According to a hydrogen-like model (on r2SCAN+rVV10's band mass), a substitutional Se impurity at the As site in anti-Ruddlesden–Popper Ca4As2O (remark: a hydrogen-like estimate) has a HSE06 depth of the Se donor level below the CBM of 0.01 eV and a HSE06-calculated depth ΔE of the deepest defect level from the closer of Ec and Ev of 0.01 eV.